Within r2SCAN, Pd at a Σ17(530)[001] STGB of bcc Mo (Mo substitutional site, 3.0 Å off the boundary plane, 1 solute/0.87 nm²) (remark: this method missed its lab check) is found to have a segregation energy from a substitutional site in bulk Mo (negative if bound) of -0.73 eV.
Bi segregant at the N-terminated Mo(110)/TiN(111) coincidence interface (most open Mo site substituted (one solute per 0.98 nm²), 14:13 commensurate cells, misorientation 0.8°, TiN strains 0.2% and -2.7%) was studied in r2SCAN (remark: not checked against measurements; an idealized interface, with no sites tried inside the TiN), where its segregation energy from a substitutional site in bulk Mo (negative if bound) equals -0.57 eV.